Rb2KTaNb2O9 (P3m1, no. 156) | DFT (r2SCAN) | energy of formation -2.8 eV per atom